First-principles data

In₂Ta₂C (R3̄m) by DFT-PBEsol → formation energy per atom -0.36 eV/atom
scheelite-type CaMoO4 (I41/a), +1% biaxial strain in the (001) plane by SevenNet-0 (machine-learned potential) → E_strained − E_unstrained 1.079 meV atom⁻¹, mean in-plane stress σ∥ (positive = tensile) 1.240 GPa
ordered SrHf₀.₅Zr₀.₅Sb₂ (P2/m) by DFT-r2SCAN → formation energy per atom -0.96 eV/atom
GePbC (Ima2), at 9 GPa by DFT (LDA) → DOS near EF (about ±0.2 eV) 0.372 states/eV per atom
C₁₀H₁₂P₂ (P1̄) by B1WC → theoretical band gap Eg 3.57 eV
SrCu2GeS4 (P3221) by DFT-HSE06 → theoretical band gap Eg 2.42 eV; vs experiment: SrCu2GeS4 (trigonal): band gap 2.8 eV
Nb2GaC MAX phase (P63/mmc), +0.8% uniaxial strain along [11-20] by DFT-r2SCAN → DOS near EF (about ±0.2 eV) 0.425 states/eV per atom, E_strained − E_unstrained 0.704 meV atom⁻¹, applied uniaxial stress (σ > 0 for tension) 1.917 GPa
Mg₃P₂ (C2/m), (001) biaxial strain, ε = -0.8% by DFT-PBEsol → E_strained − E_unstrained 1.023 meV atom⁻¹, mean in-plane stress σ∥ (positive = tensile) -1.040 GPa
BiSbO₂Se (Cmmm), (001) biaxial strain, ε = -0.75% by DFT-PBEsol → E_strained − E_unstrained 1.243 meV atom⁻¹, mean in-plane stress σ∥ (positive = tensile) -1.408 GPa
TiTe₃Se (Ama2), cell parameters taken from HfTe₃Se by DFT-PBEsol → bulk modulus B 22 GPa
Fe₅Si (P3̄m1), (0001) biaxial strain, ε = +1% by v2-sregTM → DOS near EF (about ±0.2 eV) 0.718 states/eV per atom, spin polarization P close to the Fermi level -20.26 %, maximum spin magnetic moment on a single atom 2.337 μ_B
NbHfSrNaO₆ (F4̄3m), (001) biaxial strain, ε = +3% by WC → theoretical band gap Eg 2.31 eV
B₆NP₄As (P3m1), at 2.5 GPa by r2SCAN0 → theoretical direct gap Eg,dir 1.907 eV
In₂Cu₂Au₇ (C2/m) by DFT-PBEsol → average volume per atom 18.1 Å^3/atom
ordered Zr₄CuAs₀.₅P₀.₅ (P4/m), at 20 GPa by DFT (LDA) → DOS near EF (about ±0.4 eV) 0.809 states/eV per atom
Cu₃Mo₄ (Fmmm) by MACE-MPA-0 (machine-learned potential) → bulk modulus B 204 GPa
NiWP (P6̄2m), -1.2% uniaxial strain parallel to [0001] by DFT-PBEsol → DOS near EF (about ±0.2 eV) 0.684 states/eV per atom, E_strained − E_unstrained 1.233 meV atom⁻¹, applied uniaxial stress (σ > 0 for tension) -2.606 GPa
PtIrRh₆ (P4/mmm) by TM → theoretical band gap Eg 0.00 eV
AlVSc₂O₆ (R3) by DFT-PBEsol → net magnetic moment μ 0.20 Bohr magnetons per atom
NbTaAuSb₃ (I2₁2₁2₁) by DFT-r2SCAN → calculated density 11.06 g/cm³, mean nearest-neighbour (NN) spacing 2.852 Å, a-axis lattice constant 5.457 Å, b 5.458 Å, lattice parameter c 16.86 Å, ⟨d⟩ from the Au site to its 8 NNs 2.839 Å
BaNi2Si (Pmmn) by WC (remark: doubtful: it includes the strain energy of another functional's geometry) → formation energy per atom -0.50 eV/atom
CuNi2In2 (P-3m1), on the lattice of CuAu2In2 by DFT-PBEsol → DOS near EF (about ±0.2 eV) 0.690 states/eV per atom
AlInZrV (P4mm) by DFT-PBEsol (remark: doubtful) → ⟨vF⟩ 3.004 10⁵ m/s
SnWTa₂S₈ (Cm), at 1 GPa by vdW-DF3-opt1 → DOS near EF (about ±0.4 eV) 0.388 states/eV per atom
Sc₂S₃ (Fddd) by DFT-HSE06 → theoretical band gap Eg 2.00 eV; vs experiment: band gap 2.8 eV
cubic perovskite BiBaO₃, at 6 GPa by DFT-PBEsol → reflectance (589 nm) 2.895 %, real part of the complex refractive index at 589 nm 1.402, k at 589 nm 0.076, real part of the complex refractive index at 193 nm 2.383, k at 193 nm 1.102
ordered Cs₂Cd₀.₅Zn₀.₅Sn (C2/m) by MACE-MPA-0 (machine-learned potential) (remark: doubtful: it relaxed to a cell whose proportions differ from the given one's by over 8%) → average volume per atom 45.3 Å^3/atom
FeCo₅Ti₆ (Immm) by MACE-MPA-0 (machine-learned potential) (remark: without LO-TO splitting) → maximum zone-center phonon frequency (no LO-TO splitting) 301 cm-1
CO₂-III (Cmce) by r2SCAN+D3(BJ)-ATM → formation energy per atom -1.40 eV/atom
FeSc₂CaSe₆ (R3̄) by AM05+U+SOC → net magnetic moment μ 0.47 Bohr magnetons per atom
Sr₃AsClBr₂ (P4/mmm) by DFT-PBEsol → mh* (harmonic average over directions) 0.356 m_0, modulus of rigidity (Hill average) 20.83 GPa, Hill Young's modulus EH 51.74 GPa, C11 83.72 GPa, C12 9.61 GPa
Al₃Rh₅ (Cmmm) by SCAN+rVV10 (remark: doubtful: it includes the strain energy of another functional's geometry) → formation energy per atom -0.89 eV/atom